Calculated properties

Formula  Symmetry  System  Method  Remark  Result  measured
YSc<sub>2</sub>Al<sub>2</sub>Sb<sub>5</sub>  #160  -  r2SCAN  -  density of states within about 0.2 eV of the Fermi level 0.316 states/eV per atom  -
SnBiSbTe<sub>4</sub>  -  2D slab  PBE  -  electron affinity 4.35 eV  -
InGaNAs  #156  -  PBEsol  -  volume 18.6 Å³/atom  -
ordered In<sub>0.25</sub>Ga<sub>0.75</sub>S  #156  -  LDA  -  lowest optical phonon at the zone centre (negative if imaginary) 20.64 cm⁻¹  -
Ti<sub>5</sub>RuAlC<sub>3</sub>  #160  ε = +3% along [0001], all other strain components zero  r2SCAN  -  density of states within about 0.2 eV of the Fermi level 0.447 states/eV per atom; energy relative to the unstrained cell 11.65 meV/atom; uniaxial stress, positive in tension 9.578 GPa  -
ordered Sn<sub>1.5</sub>Ge<sub>0.5</sub>SiN<sub>4</sub>  #6  -1% [001] uniaxial strain  PBE  doubtful  hole mass (harmonic mean over directions) 3.358 m_e  -
Ga4Al4As7Sb  Pm  -3% uniaxial strain along [001]  PBEsol  -  lattice constant a 7.069 Å; lattice constant b 4.071 Å; lattice constant c 13.02 Å; density 4.641 g/cm³; mean distance to the nearest neighbour 2.437 Å; shortest distance from As to its first shell of neighbours 2.413 Å  -
zincblende AlP  -  -0.75% [001] uniaxial strain  PET-MAD-S 1.6+D3(BJ) (machine-learned potential)  -  volume 20.2 Å³/atom  -
3C-SiC  -  (111)-plane biaxial strain: -1%  PBEsol  -  calculated smallest direct gap 4.382 eV  unstrained SiC (cubic, F-43m): smallest direct gap 6.0 eV (300 K)
ferroelectric LiNbO3  R3c  started as Cc  PBEsol  -  lowest optical phonon at the zone centre (negative if imaginary) 148.4 cm⁻¹; mean electronic relative permittivity 5.483; long-wavelength refractive index (mean over directions) 2.342; birefringence (extraordinary less ordinary index) -0.036  electronic permittivity 4.5 (single crystal, at 1060 nm, square of refractive index at 1.06 um), refractive index 2.286 (trigonal, at 633 nm), size of the birefringence 0.09 (single crystal, at 589 nm)
PdPt<sub>5</sub>  #187  -  AM05  -  density of states within about 0.2 eV of the Fermi level 1.828 states/eV per atom  -
Nb<sub>2</sub>Ru<sub>3</sub>Co<sub>3</sub>  #115  +0.5% [100] uniaxial strain  PET-OMat-S (machine-learned potential)  -  energy relative to the unstrained cell 0.139 meV/atom; uniaxial stress, positive in tension 0.728 GPa  -